DFT results

Hg2Zn2STe3 (space group Cm), (010) surface, 4.3 Å film / PBEsol / calculated Eg^dir: 2.063 eV
Y3ScIr4(110) surface (space group P4/mmm, tetragonal), film thickness 11.6 Å / vdW-DF2 (remark: doubtful) / average DOS within approximately ±0.2 eV of the Fermi level: 0.835 states/eV per atom
IrSbAs(001) surface (space group P2_1/c, monoclinic), film thickness 11.7 Å / r2SCAN / surface energy γ: 1.26 J/m²
chalcopyrite CuAlSe2, sulfur on the selenium site, 1 of 16 replaced / r2SCAN / substitution energy E_sub: -0.42 eV